Formula, Symmetry, System, Method, Result
Cl6LiRbSn, P312, "biaxially strained by +1.6% in the (0001) plane, cell otherwise fixed", hybrid DFT (HSE06), ⟨dNN⟩ 2.574 Å; d_min(Sn–first shell) 2.452 Å; maximum first-shell bond length around tin 2.452 Å
AsB5N3P, Imm2, shear strain of +2.25% between the [001] and [100] directions, hybrid DFT (HSE06), ⟨dNN⟩ 1.707 Å; d_min(P–first shell) 1.844 Å; maximum first-shell bond length around phosphorus 1.892 Å
O2Te, Fdd2, "under uniaxial strain of +2% in the [010] direction, other dimensions fixed", hybrid DFT (HSE06), ⟨dNN⟩ 1.870 Å; d_min(O–first shell) 1.870 Å; maximum first-shell bond length around oxygen 2.132 Å
WRh, Pmma, "+2.4% biaxial strain in the (010) plane, other dimensions held", DFT (r2SCAN), ⟨dNN⟩ 2.741 Å; d_min(Rh–first shell) 2.741 Å; maximum first-shell bond length around rhodium 2.848 Å